Crystal	Symmetry	Case	Functional	Cell volume per atom [Å3/atom]
CSe2	P42/mnm	-	r2SCAN+D4	31.1
ordered Ge0.5Si3.5C	Imm2	pressurized to 1.5 GPa	r²SCAN	15.6
YScIn6	P4/mmm	-	r²SCAN	23.7
Ir2CuAl4	R-3m	+1.5% isotropic strain within the (0001) plane	GGA-PBEsol	14.9
NbRu5NiAl5	I-4m2	-	optB86b-vdW	13.6
H4Pb2CuO4Br2	P4mm	-	SevenNet-l3i5 (machine-learned potential)	16.6
Zr2Ni12Si7	P-3	-2.4% isotropic strain within the (11-20) plane	HSE	11.8
LuRu2GeC	Cmcm	-	PET-OMat-S (machine-learned potential)	15.4